Task: estimate the r2SCAN meta-GGA result for Mg4GaSn [P4/mmm] (remark: metallic, and in good metals electrons carry most of the heat).
Answer: electronic thermal conductivity from the Wiedemann–Franz law at 300 K 46 W/(m·K), B/G ratio 1.63, longitudinal sound velocity vL 5.01 km s⁻¹, shear wave velocity 2.91 km s⁻¹, Debye sound velocity vD 3.23 km s⁻¹, Debye temperature θD 333 K and minimum lattice thermal conductivity 0.72 W/(m·K)